Simulation summary

Compound; Space group; System; Functional; Remark; Result; expt.
Sc2BiSbO8(010) slab; Cmmm; 10.4 Å thick; DFT (r2SCAN); -; electron affinity 6.6 eV; -
Cs4AuBr3; Cmmm; Se-on-Br substitution (Se_{Br}) (site 1 of 2), site fraction 1/12; mBEEF; -; "net spin moment of the cell 1.001 μB; largest spin moment on one atom 0.523 μB"; -
BaSi2; P4332; Be substituting for Si, 12.5% Be; DFT (r2SCAN); doubtful; "net spin moment of the cell 0.156 μB; largest spin moment on one atom 0.054 μB"; -
PtPd3; P-6m2; (11-20) surface, 6.8 Å film; optB88-vdW; -; work function 5.0 eV; -
HfTa3Si2; Fmm2; neutral Hf-on-Ta antisite (next to 4 Hf, 4 Si and 7 Ta), 36-atom cell; DFT (r2SCAN); -; density of states within about 0.4 eV of the Fermi level 0.517 states/eV per atom; -
Na2Cu3Ge4O12; P-1; Sb-on-Ge substitution (Sb_{Ge}) (5-fold site), site fraction 1/8; SOGGA11; "not the ground state; doubtful: the moment doesn't fit the electron count, so bands are partly filled on this k-mesh"; "net spin moment of the cell 3.444 μB; largest spin moment on one atom 0.575 μB"; -
BN; F-43m; neutral interstitial F atom (F_{i}), supercell of 54 atoms; DFT (r2SCAN); -; "computed widest gap near the Fermi level 1.911 eV; computed gap between filled and empty levels 1.845 eV"; undoped BN (cubic, F-43m): band gap = 6.1 eV
Pb4Sn2S3Se3; P1; Ga-on-Pb substitution (Ga_{Pb}) (site 4 of 4), site fraction 1/8; PET-OMAD-S (machine-learned potential); -; substitution energy 0.6 eV; -
Fe5Co; P-3m1; (11-20) surface, 5.9 Å film; DFT (PBEsol); -; "mean distance to the nearest neighbour 2.403 Å; distance between the film's outermost nuclei 3.996 Å; shortest distance between two atoms 2.364 Å"; -
Co2CuAl3(101) slab; P4/mmm; 5.4 Å thick; hybrid DFT (HSE06); doubtful: the cells may be in different spin or electronic states, so their differences needn't come from the stated change; work function 4.1 eV; -
Zr2TeSe; Pmc2_1; -; vdW-DF-cx; doubtful: the cell and its end members may not have kept one structure; energy of mixing from ZrTe and ZrSe in the Pnma structure 55.90 meV/atom; -
TiTaCN; R3m; neutral C vacancy defect (Vac_{C}), pure-element reservoirs, 28-atom supercell; vdW-DF-cx; doubtful: it includes the strain energy of another functional's geometry; defect formation energy 1.6 eV; -
SnGe3SeTe3; Pm; neutral Ge vacancy defect (Vac_{Ge}) (site 2 of 3), supercell of 32 atoms; DFT (r2SCAN); -; "mean outward shift of the defect site's first shell of neighbours 0.052 Å; largest shift of a host atom 0.466 Å"; -
Cs3MnF7; P4/mbm; -; DFT (r2SCAN); -; largest spin moment on one atom 2.575 μB; -
Hf3RhCu2(101) slab; P4/mmm; 9.2 Å thick; hybrid DFT (HSE06); -; density of states within about 0.2 eV of the Fermi level 0.604 states/eV per atom; -
In2AlGa3N6; Pm; -; SCAN+rVV10; doubtful: it includes the strain energy of another functional's geometry; energy of mixing from InGa2N3 and InAl2N3 in the Pmn21 structure -3.196 meV/atom; -